Within G0W0 with spin-orbit coupling, MgZn4Be3Te8 (P-4) is found to have a computed energy band gap of 3.06 eV.
CsTl3Sn4S6 (P2_1) was studied in r2SCAN+rVV10, where its Debye sound velocity equals 1.12 km s⁻¹, its max. P-wave velocity VP over all directions equals 2.86 km s⁻¹, its minimum acoustic velocity v_min over all propagation directions equals 0.46 km s⁻¹, its characteristic acoustic impedance of the polycrystalline material equals 12.6 MRayl and its κ_min (Cahill, 300 K) equals 0.25 W/(m·K).